Ba3Sr4O7 [Immm], P substituting for O (site 4 of 4), 1 in 14 by PBEsol => calculated energy separation between the highest filled and lowest empty states 0.250 eV
cubic TaKO₃, P_O defect, 1/24 substitution by HSE06 => calculated energy separation between the highest filled and lowest empty states 1.115 eV, total spin moment ms of the cell 1 μ_B, highest spin magnetic moment among all atomic sites 0.505 μ_B